Calculated properties

Within DD-PBE0 on HSE06 geometries, the Zn–Nb complex (Zn_Sn–Nb_Sn) in rutile SnO2 (No. 136) (charge 0, spin 1/2, about Cs symmetry, nucleus: Sn with 6 O at 2.00 to 2.17 Å, 2.17 Å from the atom with the most spin) (remark: the isotropic part lacks core polarization) is found to have an isotropic ¹¹⁹Sn hyperfine coupling constant A_iso of 116 MHz and an axial component b of the tin-119 hyperfine tensor (A∥ = A_iso + 2b) of 6.15 MHz.